Relaxed structures from a DFT study of SiH3SiH2SiH2 adsorbed on Si-terminated PtSi(011) (axes b < a < c) precovered with 4.4 PF3 per nm²

They can include metastable forms and reference structures, such as a clean host or a free molecule. Learned potentials proposed many of the starting structures, and made any amorphous part.

A slab (F21H7P7Pt48Si51), relaxed in rev-vdW-DF2 with the first 48 atoms held:
134
Lattice="13.2958 0 0 -5.9615 11.8844 0 0 0 27.5" pbc="T T F"
Si 6.135 1.099 6
Si 12.101 1.52 6
Si 1.321 4.07 6
Si 7.286 4.491 6
Si -3.494 7.041 6
Si 2.472 7.462 6
Si 4.988 10.012 6
Si -2.342 10.433 6
Pt 3.877 0.831 6.859
Pt 8.06 2.352 6.859
Pt -0.938 3.802 6.859
Pt 3.245 5.323 6.859
Pt 7.544 6.773 6.859
Pt -1.569 8.294 6.859
Pt 2.729 9.744 6.859
Pt 6.912 11.265 6.859
Pt 10.164 0.376 7.21
Pt 1.167 1.826 7.21
Pt 5.35 3.347 7.21
Pt 9.648 4.797 7.21
Pt 0.535 6.318 7.21
Pt 4.834 7.768 7.21
Pt -4.279 9.289 7.21
Pt 0.019 10.739 7.21
Si 7.906 0.108 8.069
Si 10.422 2.658 8.069
Si 3.091 3.079 8.069
Si 5.607 5.629 8.069
Si -1.723 6.051 8.069
Si 0.793 8.601 8.069
Si 6.758 9.022 8.069
Si -4.021 11.572 8.069
Si 4.608 0.151 9.099
Si 7.124 2.701 9.099
Si -0.206 3.122 9.099
Si 2.31 5.672 9.099
Si 8.275 6.093 9.099
Si -2.505 8.643 9.099
Si 3.461 9.065 9.099
Si 5.977 11.615 9.099
Pt 0.567 0.984 9.958
Pt 4.866 2.433 9.958
Pt 9.049 3.955 9.958
Pt 0.051 5.405 9.958
Pt 4.234 6.926 9.958
Pt 8.533 8.376 9.958
Pt -0.58 9.897 9.958
Pt 3.719 11.347 9.958
Pt 6.375 4.951 10.246
Pt 6.952 0.439 10.287
Pt 11.197 1.984 10.261
Pt 2.139 3.413 10.28
Pt -2.69 6.405 10.268
Pt 1.572 7.938 10.272
Pt 5.777 9.386 10.264
Pt -3.256 10.904 10.315
Si 8.935 1.654 11.024
Si 4.105 4.643 11.036
Si -0.707 7.625 11.046
Si 6.497 7.251 11.095
Si 7.775 10.57 11.067
Si -1.996 4.284 11.161
Si 2.904 1.286 11.258
Si 1.718 10.193 11.287
Si -0.482 1.266 12.248
Si 5.434 1.603 12.296
Si 8.034 4.197 12.262
Si 0.613 4.623 12.279
Si 3.172 7.223 12.27
Si 9.107 7.575 12.308
Si -1.654 10.148 12.258
Si 4.322 10.538 12.318
Pt 10.513 0.988 12.929
Pt 5.671 3.952 12.883
Pt 0.85 6.989 12.915
Pt 7.738 1.896 13.034
Pt 2.894 4.912 13.049
Pt -3.949 9.924 13.037
Pt 1.502 2.412 13.055
Pt 9.954 5.359 13.125
Pt -1.908 7.835 13.079
Pt 5.143 8.343 13.056
Pt 0.291 11.272 13.058
Pt 7.175 6.361 13.174
Pt 6.638 10.789 13.169
Pt -1.271 3.447 13.282
Pt 2.437 9.476 13.635
Pt 3.614 0.564 13.703
Si 1.202 0.187 13.947
Si 9.699 2.998 14.147
Si 4.886 5.956 14.126
Si -1.024 5.815 14.162
Si 7.431 8.658 14.158
Si -0.005 8.939 14.215
Si 8.634 0.077 14.29
Si 3.832 3.057 14.266
P 4.23 0.085 15.81
P 3.049 9.132 15.786
P 0.427 0.791 16.086
H 7.522 4.949 16.099
F 12.177 0.886 16.226
P 9.226 1.667 16.216
P 4.447 4.557 16.203
H 9.835 5.57 16.223
F 4.471 9.606 16.25
F 5.671 0.391 16.335
F -1.895 10.504 16.342
P -0.516 7.158 16.356
F 3.061 7.679 16.379
Si 7.894 8.102 16.408
F 7.798 2.123 16.744
F 0.871 2.123 16.758
F 2.985 4.666 16.822
Si 8.487 5.854 16.798
F -1.96 7.658 16.798
F 3.415 0.82 16.944
H -4.344 9.022 16.929
F 2.201 9.85 16.889
F 10.106 2.693 17.112
F 5.083 3.388 17.106
F 5.081 5.693 17.175
F -0.471 5.823 17.25
H 6.625 8.383 17.154
F -5.224 11.65 17.222
F 9.496 0.486 17.281
F 0.333 7.996 17.428
Si 8.47 5.488 19.12
F 0.972 11.727 19.051
H 8.89 4.093 19.441
F 4.975 1.152 19.468
H 7.096 5.73 19.649
P 6.544 1.22 19.752
H 9.417 6.449 19.761
F 6.505 0.684 21.252

A slab (F21H7P7Pt48Si51), relaxed in rev-vdW-DF2 with the first 48 atoms held:
134
Lattice="13.2958 0 0 -5.9615 11.8844 0 0 0 27.5" pbc="T T F"
Si 6.135 1.099 6
Si 12.101 1.52 6
Si 1.321 4.07 6
Si 7.286 4.491 6
Si -3.494 7.041 6
Si 2.472 7.462 6
Si 4.988 10.012 6
Si -2.342 10.433 6
Pt 3.877 0.831 6.859
Pt 8.06 2.352 6.859
Pt -0.938 3.802 6.859
Pt 3.245 5.323 6.859
Pt 7.544 6.773 6.859
Pt -1.569 8.294 6.859
Pt 2.729 9.744 6.859
Pt 6.912 11.265 6.859
Pt 10.164 0.376 7.21
Pt 1.167 1.826 7.21
Pt 5.35 3.347 7.21
Pt 9.648 4.797 7.21
Pt 0.535 6.318 7.21
Pt 4.834 7.768 7.21
Pt -4.279 9.289 7.21
Pt 0.019 10.739 7.21
Si 7.906 0.108 8.069
Si 10.422 2.658 8.069
Si 3.091 3.079 8.069
Si 5.607 5.629 8.069
Si -1.723 6.051 8.069
Si 0.793 8.601 8.069
Si 6.758 9.022 8.069
Si -4.021 11.572 8.069
Si 4.608 0.151 9.099
Si 7.124 2.701 9.099
Si -0.206 3.122 9.099
Si 2.31 5.672 9.099
Si 8.275 6.093 9.099
Si -2.505 8.643 9.099
Si 3.461 9.065 9.099
Si 5.977 11.615 9.099
Pt 0.567 0.984 9.958
Pt 4.866 2.433 9.958
Pt 9.049 3.955 9.958
Pt 0.051 5.405 9.958
Pt 4.234 6.926 9.958
Pt 8.533 8.376 9.958
Pt -0.58 9.897 9.958
Pt 3.719 11.347 9.958
Pt -2.675 6.427 10.243
Pt 6.965 0.486 10.306
Pt 11.155 1.951 10.268
Pt 2.146 3.482 10.276
Pt 6.338 4.927 10.276
Pt 1.558 7.885 10.268
Pt 5.829 9.437 10.338
Pt -3.298 10.874 10.285
Si 2.899 1.306 11.029
Si -1.939 4.26 11.026
Si 1.751 10.204 11.039
Si 6.512 7.245 11.056
Si -0.665 7.56 11.08
Si 8.923 1.661 11.266
Si 4.101 4.623 11.262
Si 7.766 10.614 11.296
Si 5.66 1.574 12.249
Si 0.781 4.585 12.244
Si 9.252 7.578 12.224
Si -1.536 10.036 12.24
Si -0.358 1.123 12.318
Si 8.079 4.104 12.297
Si 3.324 7.086 12.309
Si 4.481 10.512 12.261
Pt 1.651 2.421 12.905
Pt 10.046 5.376 12.903
Pt 3.724 0.302 13.025
Pt 10.573 0.884 13.023
Pt -1.156 3.301 13.032
Pt 5.736 3.844 13.022
Pt 0.518 11.287 13.044
Pt 7.286 6.29 13.103
Pt 0.953 6.824 13.067
Pt 5.294 8.39 13.098
Pt 2.508 9.251 13.083
Pt -3.903 9.853 13.072
Pt -1.745 7.776 13.186
Pt 3.12 4.923 13.595
Pt 7.973 1.966 13.664
Si 7.531 8.617 13.93
Si 0.214 9.036 13.946
Pt 6.879 11.005 13.861
Si 3.799 2.538 14.113
Si -1.106 5.533 14.136
Si 2.775 11.519 14.117
Si 10.08 3.296 14.248
Si 1.685 0.38 14.289
Si 5.206 6.188 14.302
P 2.517 5.453 15.735
P 7.343 2.247 15.799
H 3.81 9.261 16.039
P 6.38 11.405 16.002
F 2.419 6.973 16.14
P 8.03 7.971 16.09
P 2.796 1.543 16.153
P -2.171 4.521 16.174
P -0.558 9.338 16.196
H 1.53 9.682 16.169
Si 2.863 10.4 16.217
F 6.204 1.318 16.344
F 1.15 4.97 16.337
F 9.213 6.979 16.262
F -2.116 9.153 16.253
F 11.266 0.598 16.397
F 6.848 3.626 16.358
F 1.54 2.241 16.845
F -1.267 3.379 16.804
F 8.422 1.933 16.904
F 3.456 4.993 16.908
F 5.85 10.205 16.894
F 2.998 0.187 16.997
F 6.938 7.288 16.968
F -5.795 11.855 17.004
F 3.842 2.311 17.134
F 9.824 4.377 17.127
F -1.614 5.722 17.117
F 8.496 9.107 17.058
F -0.471 10.636 17.066
F -0.15 8.237 17.231
Si 2.93 11.077 18.477
H 10.001 0.143 18.78
H 1.625 11.702 18.849
H 4.544 8.438 19.14
H 2.144 8.086 19.18
Si 3.239 9.022 19.573
H 3.24 9.177 21.058

A slab (F21H7P7Pt48Si51), relaxed in rev-vdW-DF2 with the first 48 atoms held:
134
Lattice="13.2958 0 0 -5.9615 11.8844 0 0 0 27.5" pbc="T T F"
Si 6.135 1.099 6
Si 12.101 1.52 6
Si 1.321 4.07 6
Si 7.286 4.491 6
Si -3.494 7.041 6
Si 2.472 7.462 6
Si 4.988 10.012 6
Si -2.342 10.433 6
Pt 3.877 0.831 6.859
Pt 8.06 2.352 6.859
Pt -0.938 3.802 6.859
Pt 3.245 5.323 6.859
Pt 7.544 6.773 6.859
Pt -1.569 8.294 6.859
Pt 2.729 9.744 6.859
Pt 6.912 11.265 6.859
Pt 10.164 0.376 7.21
Pt 1.167 1.826 7.21
Pt 5.35 3.347 7.21
Pt 9.648 4.797 7.21
Pt 0.535 6.318 7.21
Pt 4.834 7.768 7.21
Pt -4.279 9.289 7.21
Pt 0.019 10.739 7.21
Si 7.906 0.108 8.069
Si 10.422 2.658 8.069
Si 3.091 3.079 8.069
Si 5.607 5.629 8.069
Si -1.723 6.051 8.069
Si 0.793 8.601 8.069
Si 6.758 9.022 8.069
Si -4.021 11.572 8.069
Si 4.608 0.151 9.099
Si 7.124 2.701 9.099
Si -0.206 3.122 9.099
Si 2.31 5.672 9.099
Si 8.275 6.093 9.099
Si -2.505 8.643 9.099
Si 3.461 9.065 9.099
Si 5.977 11.615 9.099
Pt 0.567 0.984 9.958
Pt 4.866 2.433 9.958
Pt 9.049 3.955 9.958
Pt 0.051 5.405 9.958
Pt 4.234 6.926 9.958
Pt 8.533 8.376 9.958
Pt -0.58 9.897 9.958
Pt 3.719 11.347 9.958
Pt 6.376 4.951 10.245
Pt 6.952 0.44 10.286
Pt 11.197 1.984 10.261
Pt 2.139 3.413 10.28
Pt -2.69 6.405 10.268
Pt 1.572 7.937 10.272
Pt 5.777 9.386 10.265
Pt -3.255 10.905 10.317
Si 8.935 1.654 11.025
Si 4.105 4.643 11.035
Si -0.707 7.625 11.046
Si 6.497 7.25 11.095
Si 7.776 10.569 11.067
Si -1.996 4.284 11.162
Si 2.905 1.287 11.261
Si 1.718 10.193 11.284
Si -0.482 1.264 12.247
Si 5.433 1.604 12.296
Si 8.035 4.198 12.262
Si 0.612 4.622 12.278
Si 3.171 7.224 12.269
Si 9.107 7.576 12.309
Si -1.654 10.148 12.258
Si 4.323 10.538 12.317
Pt 10.513 0.988 12.93
Pt 5.67 3.953 12.882
Pt 0.849 6.989 12.915
Pt 7.738 1.897 13.035
Pt 2.893 4.911 13.047
Pt -3.948 9.925 13.04
Pt 1.501 2.411 13.053
Pt 9.954 5.359 13.126
Pt -1.908 7.835 13.08
Pt 5.143 8.342 13.059
Pt 0.29 11.273 13.055
Pt 7.175 6.362 13.173
Pt 6.638 10.787 13.169
Pt -1.271 3.445 13.282
Pt 2.436 9.474 13.631
Pt 3.614 0.571 13.713
Si 1.203 0.187 13.945
Si 9.7 2.999 14.149
Si 4.883 5.958 14.121
Si -1.025 5.812 14.163
Si 7.433 8.658 14.161
Si -0.007 8.94 14.214
Si 8.635 0.076 14.286
Si 3.833 3.06 14.268
P 4.255 0.089 15.812
P 3.032 9.126 15.785
H 7.479 4.973 16.023
P 0.433 0.775 16.087
F 12.184 0.851 16.25
P 9.215 1.669 16.218
P 4.441 4.566 16.2
F 5.708 0.392 16.304
H 9.797 5.538 16.262
F 4.45 9.595 16.264
F -1.868 10.506 16.337
P -0.523 7.155 16.366
F 3.032 7.674 16.38
Si 7.891 8.102 16.413
F 7.797 2.164 16.729
F 0.873 2.108 16.759
F 2.975 4.677 16.811
Si 8.431 5.838 16.79
F -1.977 7.639 16.792
H -4.33 9.004 16.93
F 2.174 9.847 16.879
F 3.47 0.821 16.971
F 10.126 2.661 17.118
F 5.073 3.402 17.112
F 5.067 5.708 17.17
H 6.628 8.409 17.158
F -5.189 11.633 17.214
F 9.426 0.479 17.295
F -0.47 5.819 17.256
F 0.304 8.004 17.446
F -0.166 11.006 18.951
Si 8.299 5.385 19.093
H 8.426 3.919 19.343
H 6.991 5.869 19.621
P 6.898 0.025 19.675
H 9.406 6.105 19.789
F 2.035 10.775 19.873
F 0.312 11.855 21.14

A slab (F21H7P7Pt48Si51), relaxed in rev-vdW-DF2 with the first 48 atoms held:
134
Lattice="13.2958 0 0 -5.9615 11.8844 0 0 0 27.5" pbc="T T F"
Si 6.135 1.099 6
Si 12.101 1.52 6
Si 1.321 4.07 6
Si 7.286 4.491 6
Si -3.494 7.041 6
Si 2.472 7.462 6
Si 4.988 10.012 6
Si -2.342 10.433 6
Pt 3.877 0.831 6.859
Pt 8.06 2.352 6.859
Pt -0.938 3.802 6.859
Pt 3.245 5.323 6.859
Pt 7.544 6.773 6.859
Pt -1.569 8.294 6.859
Pt 2.729 9.744 6.859
Pt 6.912 11.265 6.859
Pt 10.164 0.376 7.21
Pt 1.167 1.826 7.21
Pt 5.35 3.347 7.21
Pt 9.648 4.797 7.21
Pt 0.535 6.318 7.21
Pt 4.834 7.768 7.21
Pt -4.279 9.289 7.21
Pt 0.019 10.739 7.21
Si 7.906 0.108 8.069
Si 10.422 2.658 8.069
Si 3.091 3.079 8.069
Si 5.607 5.629 8.069
Si -1.723 6.051 8.069
Si 0.793 8.601 8.069
Si 6.758 9.022 8.069
Si -4.021 11.572 8.069
Si 4.608 0.151 9.099
Si 7.124 2.701 9.099
Si -0.206 3.122 9.099
Si 2.31 5.672 9.099
Si 8.275 6.093 9.099
Si -2.505 8.643 9.099
Si 3.461 9.065 9.099
Si 5.977 11.615 9.099
Pt 0.567 0.984 9.958
Pt 4.866 2.433 9.958
Pt 9.049 3.955 9.958
Pt 0.051 5.405 9.958
Pt 4.234 6.926 9.958
Pt 8.533 8.376 9.958
Pt -0.58 9.897 9.958
Pt 3.719 11.347 9.958
Pt 6.376 4.951 10.245
Pt 6.952 0.44 10.286
Pt 11.197 1.984 10.262
Pt 2.138 3.413 10.279
Pt -2.69 6.405 10.268
Pt 1.571 7.937 10.272
Pt 5.777 9.386 10.264
Pt -3.256 10.904 10.316
Si 8.935 1.654 11.026
Si 4.106 4.642 11.034
Si -0.707 7.625 11.046
Si 6.497 7.251 11.094
Si 7.776 10.57 11.067
Si -1.996 4.284 11.162
Si 2.905 1.286 11.26
Si 1.718 10.193 11.284
Si -0.483 1.265 12.247
Si 5.434 1.604 12.297
Si 8.036 4.197 12.262
Si 0.61 4.622 12.279
Si 3.17 7.224 12.268
Si 9.108 7.576 12.308
Si -1.654 10.149 12.258
Si 4.323 10.539 12.318
Pt 10.513 0.987 12.932
Pt 5.672 3.953 12.881
Pt 0.848 6.989 12.915
Pt 7.739 1.897 13.037
Pt 2.892 4.912 13.046
Pt -3.947 9.925 13.039
Pt 1.501 2.412 13.053
Pt 9.954 5.36 13.126
Pt -1.908 7.836 13.08
Pt 5.144 8.342 13.056
Pt 0.291 11.273 13.056
Pt 7.176 6.362 13.171
Pt 6.638 10.787 13.17
Pt -1.272 3.446 13.283
Pt 2.437 9.473 13.63
Pt 3.614 0.57 13.71
Si 1.203 0.188 13.945
Si 4.884 5.956 14.118
Si 9.699 2.998 14.152
Si -1.026 5.814 14.163
Si 7.433 8.658 14.159
Si -0.006 8.94 14.215
Si 8.634 0.074 14.288
Si 3.832 3.062 14.268
P 4.246 0.096 15.814
P 3.042 9.118 15.78
H 7.494 4.967 16.027
P 0.432 0.78 16.086
F 12.182 0.857 16.239
P 9.223 1.66 16.222
P 4.449 4.565 16.196
F 5.693 0.405 16.316
H 9.81 5.538 16.274
F 4.467 9.578 16.251
P -0.517 7.159 16.36
F 3.04 7.663 16.368
Si 7.898 8.101 16.41
F -1.873 10.515 16.35
F 7.8 2.132 16.747
F 0.867 2.113 16.761
F 2.991 4.659 16.826
Si 8.441 5.838 16.792
F -1.969 7.642 16.792
H -4.322 9.004 16.924
F 2.199 9.839 16.884
F 3.446 0.832 16.959
F 10.119 2.667 17.123
F 5.112 3.41 17.093
F 5.072 5.715 17.161
H 6.638 8.408 17.161
F -5.2 11.638 17.217
F 9.463 0.47 17.29
F -0.458 5.824 17.252
F 0.312 8.009 17.438
F 0.557 11.225 18.976
Si 8.299 5.401 19.097
F 5.337 1.375 19.408
H 8.403 3.935 19.359
H 6.997 5.906 19.621
P 6.75 0.718 19.747
H 9.414 6.109 19.793
F 6.39 0.197 21.209

A slab (F21P7Pt48Si48), relaxed in rev-vdW-DF2 with the first 48 atoms held:
124
Lattice="13.2958 0 0 -5.9615 11.8844 0 0 0 27.5" pbc="T T F"
Si 6.135 1.099 6
Si 12.101 1.52 6
Si 1.321 4.07 6
Si 7.286 4.491 6
Si -3.494 7.041 6
Si 2.472 7.462 6
Si 4.988 10.012 6
Si -2.342 10.433 6
Pt 3.877 0.831 6.859
Pt 8.06 2.352 6.859
Pt -0.938 3.802 6.859
Pt 3.245 5.323 6.859
Pt 7.544 6.773 6.859
Pt -1.569 8.294 6.859
Pt 2.729 9.744 6.859
Pt 6.912 11.265 6.859
Pt 10.164 0.376 7.21
Pt 1.167 1.826 7.21
Pt 5.35 3.347 7.21
Pt 9.648 4.797 7.21
Pt 0.535 6.318 7.21
Pt 4.834 7.768 7.21
Pt -4.279 9.289 7.21
Pt 0.019 10.739 7.21
Si 7.906 0.108 8.069
Si 10.422 2.658 8.069
Si 3.091 3.079 8.069
Si 5.607 5.629 8.069
Si -1.723 6.051 8.069
Si 0.793 8.601 8.069
Si 6.758 9.022 8.069
Si -4.021 11.572 8.069
Si 4.608 0.151 9.099
Si 7.124 2.701 9.099
Si -0.206 3.122 9.099
Si 2.31 5.672 9.099
Si 8.275 6.093 9.099
Si -2.505 8.643 9.099
Si 3.461 9.065 9.099
Si 5.977 11.615 9.099
Pt 0.567 0.984 9.958
Pt 4.866 2.433 9.958
Pt 9.049 3.955 9.958
Pt 0.051 5.405 9.958
Pt 4.234 6.926 9.958
Pt 8.533 8.376 9.958
Pt -0.58 9.897 9.958
Pt 3.719 11.347 9.958
Pt -2.671 6.427 10.247
Pt 6.971 0.478 10.3
Pt 11.153 1.958 10.258
Pt 2.146 3.482 10.278
Pt 6.332 4.925 10.271
Pt 1.553 7.886 10.252
Pt 5.817 9.432 10.318
Pt -3.302 10.874 10.288
Si 2.898 1.308 11.034
Si -1.931 4.26 11.036
Si 6.512 7.246 11.034
Si -0.667 7.561 11.104
Si 1.766 10.193 11.079
Si 8.919 1.658 11.257
Si 4.098 4.623 11.27
Si 7.76 10.606 11.275
Si 9.271 7.585 12.226
Si -1.55 10.051 12.25
Si 4.491 10.526 12.245
Si -0.372 1.152 12.296
Si 5.627 1.588 12.256
Si 8.071 4.101 12.29
Si 0.782 4.592 12.258
Si 3.323 7.092 12.31
Pt 1.635 2.421 12.908
Pt 10.043 5.386 12.901
Pt 3.689 0.314 13.043
Pt 10.558 0.921 12.999
Pt 5.726 3.855 13.032
Pt 0.98 6.837 13.036
Pt 0.51 11.304 13
Pt -1.152 3.327 13.058
Pt 7.286 6.288 13.058
Pt 5.294 8.377 13.075
Pt -3.904 9.851 13.091
Pt -1.728 7.792 13.239
Pt 2.551 9.272 13.162
Pt 7.952 1.963 13.63
Pt 3.134 4.927 13.608
Pt 6.807 10.957 13.721
Si 7.536 8.588 13.933
Si 0.259 9.036 13.921
Si 2.802 11.494 14.133
Si 3.754 2.529 14.166
Si 10.06 3.291 14.236
Si -1.135 5.551 14.188
Si 1.609 0.337 14.262
Si 5.241 6.187 14.323
P 2.573 5.486 15.746
P 7.277 2.087 15.787
P 6.123 11.326 15.836
F 2.498 7.013 16.137
F 6.043 1.216 16.229
P 2.59 1.495 16.2
P 10.975 4.582 16.179
P 7.85 7.915 16.155
P -0.075 9.351 16.156
F 11.669 0.869 16.325
F 6.852 3.456 16.421
F 1.209 5.02 16.374
F 8.234 6.435 16.436
F 4.922 10.499 16.422
F -1.425 9.995 16.579
F 1.241 2.073 16.831
F 8.286 1.609 16.893
F -1.241 3.694 16.921
F 3.523 5.026 16.909
F -4.268 8.651 16.863
F 2.806 0.146 17.04
F -2.149 5.96 17.018
F -0.09 8.059 17.026
F 0.935 10.23 16.957
F 7.176 11.003 16.971
F 9.724 4.16 17.126
F 3.525 2.323 17.236
F 6.706 8.115 17.201
